Calculated properties

- Li3MnAmN3 (R-3): r²SCAN ΔEf -0.78 eV/atom